polar orthorhombic HfO2 (space group Pca2_1) with 3.12% of the cations replaced by Gd and 3.12% by Ta (fully relaxed, one Hf30GdTaO64 SQS, lowest unconstrained polarization switching pathway found for 32 f.u.) was studied in r2SCAN (remark: not checked against measurements), where its barrier height for polarization switching equals 62.7 meV per formula unit.
Within ωB97M-V//ωB97X-D3(BJ), the reactant complex of the gas-phase abstraction NbCl5 + SiCl3 → NbCl4 + SiCl4 (doublet) (remark: not checked against measurements) is found to have an enthalpy relative to the separated reactants at 298 K of -17.0 kJ/mol.
Within r2SCAN-D4//ωB97X-D3(BJ), the SF2 + O⁻ channel of DEA to gaseous SOF2 (remark: not checked against measurements) is found to have a 0 K thermochemical limit for the reaction of 4.28 eV.
Within r2SCAN+rVV10, atomic Cl adsorbed on AlN(0001), with three F for every four top Al atoms (coverage 1.00 per nm²) (remark: the slab has an unscreened polarization field; a bond of the surface opens) is found to have a min. d(Cl–Al), adsorbate Cl to surface Al of 2.47 Å.
Within PBEsol ΔSCF on r2SCAN geometries, Si on Hf's site next to a vacancy of O in HfZrO4 [Pc] (polar orthorhombic phase, Hf and Zr in alternate (001) planes, charge +2, on the O site with 2 Hf at 2.04 to 2.14 Å and 1 Zr at 2.17 Å, atom: O with 1 Si at 1.68 Å, 2 Zr at 2.24 to 2.74 Å and 1 Hf at 2.77 Å, 1.7 Å from the defect) (remark: such values missed their lab check) is found to have an O 1s BE shift referenced to the same crystallographic site in the pristine host of 0.54 eV and an O 1s core-level binding energy shift relative to the average over O sites in the perfect crystal of 0.77 eV.
the gas-phase dissociation EtOH → C2H5 + OH (parent molecule: ethanol) was studied in CCSD(T)//ωB97X-D3(BJ) (remark: not checked against measurements), where its BDE at 0 K equals 3.96 eV.
A Cl atom (bonded to Ga, and to Ru of the surface; one of 3 alike) of intact adsorbed GaCl3 on bare Ru(0001) (coverage 0.99 per nm²) was studied in PBEsol ΔSCF on r2SCAN+rVV10 geometries (remark: its lab check passed, but had no case like this; at best metastable, as a reacted form is lower), where its Cl 2p3/2 binding energy (referenced to the Fermi level, calibrated to one measured line) equals 198.62 eV.
Within harmonic transition-state theory on rev-vdW-DF2, the reaction PhMe* → cyclo[C(CH2)CHCHCHCHCH]* + H* on Mo(110) (remark: this method missed its lab check on barriers) is found to have a log₁₀ of the forward rate constant kf (s⁻¹) at 200 °C of 11.4, a log₁₀ of the forward rate constant kf (s⁻¹) at 300 °C of 11.7, a log₁₀ of the forward rate constant kf (s⁻¹) at 400 °C of 11.9, a log10 of the reverse rate constant in s⁻¹ at 300 °C, per site at unit coverages of 4.2 and a reactive sticking coefficient at 300 °C (log10) of 0.0.
the gas-phase dissociative electron attachment e⁻ + RhCp(C2H4)(CO) → RhCp(C2H4)⁻ + CO was studied in B2GP-PLYP-D3(BJ)//ωB97X-D3(BJ) (remark: not checked against measurements), where its 0 K thermochemical limit for the reaction equals 1.39 eV.
A Ga atom (bonded to 4 O; 3.70 Å from the defect) at an O vacancy holding one H (charge +1; as H on metal; the missing O was bonded to 1 In, 1 Ga and 1 Zn; nearest metals In at 1.8 Å, Zn at 2.5 Å, Ga at 2.6 Å, In at 3.2 Å and Zn at 3.4 Å) in amorphous mixed oxide of indium, gallium and zinc in the atomic proportions 1:1:4 was studied in HSE06 on r2SCAN geometries (remark: such values missed their lab check; a learned potential made the glass), where its ⁷¹Ga C_Q equals 8.6 MHz.
Within ωB97M-V//ωB97X-D3(BJ), the gas-phase dissociative ionization e⁻ + InH2(OEt) → InH2⁺ + OEt + 2 e⁻ (remark: not checked against measurements; a structure keeps a stray imaginary mode) is found to have a 0 K thermochemical limit for the reaction of 9.94 eV.
Within LAK on r2SCAN geometries, an O atom (bonded to 2 In and 1 Zn; to 3 In and 1 Zn without the defect; 2.51 Å from the defect) at interstitial H (charge -1; as a hydroxyl; nearest metals In at 2.5 Å, In at 2.6 Å, In at 2.8 Å, In at 2.8 Å and Zn at 3.4 Å) in amorphous mixed oxide of indium, gallium and zinc in the atomic proportions 10:1:1 (remark: such values missed their lab check; a learned potential made the glass; it may ionize in a larger cell; metals trap two of the electrons, and in HSE06 such forms are almost never as stable as charge +1) is found to have a ¹⁷O C_Q of 2.81 MHz.
Within rev-vdW-DF2//r2SCAN+rVV10, the reaction Ta(NMe2)5 → C10H29N5Ta* + H* (by C-H scission; Ta(NMe2)5 = pentakis(dimethylamido)tantalum) on clean tungsten (110) surface (cell footprint 1.13 nm²) (remark: not checked against measurements) is found to have a reaction energy to the adsorbed products relative to the separated reactants (annealed surface) of -2.91 eV.
Within HSE06 on r2SCAN+rVV10 geometries, the Ruddlesden–Popper (RP) compound Ba3Hf2O7 ((001) film, 0% epitaxial strain, I4/mmm structure) (remark: not checked against measurements) is found to have a computed bandgap of 5.19 eV.
Within HSE06+rVV10 on r2SCAN+rVV10 geometries, W single atom on suspended monolayer h-BN containing a four-atom vacancy cluster (N + 3 nearest neighbours) (remark: the same calculation in r2SCAN+rVV10 missed its lab check) is found to have an Eb at the lowest-energy site, relative to the free atom (positive = bound) of 11.71 eV, a saddle-point energy for permeation relative to the free atom of -11.64 eV, a ΔE at the most stable site, relative to an adatom on the defect-free sheet of -11.38 eV and an energy at the through-sheet saddle point with respect to an adatom on the defect-free sheet of -11.31 eV.
Within RPBE//rev-vdW-DF2, adsorbed CH2 on the Si-terminated (011) surface of MnP-type RhSi (axis convention b < a < c) (remark: the same calculation in rev-vdW-DF2 missed its lab check) is found to have a formation energy relative to CH4(g) and H2(g) of 1.33 eV.